Computed values

r²SCAN+rVV10 predicts that CuSO4·H2O (space group C2/c) has a formation energy per atom of -1.22 eV atom⁻¹. Experimentally, CuSO4(H2O) (P-1) has a formation enthalpy of -1085.8 kJ/mol.
HSE predicts that GaPb2Cl7 (space group Pmn21) has a calculated bandgap energy of 4.82 eV.
r²SCAN+rVV10 gives HgTlF3 (space group Pnma) (no spin) a formation energy per atom of -1.75 eV atom⁻¹.
HSE gives PdPtBr4 (space group P-1) a calculated direct gap E_g^dir of 2.05 eV.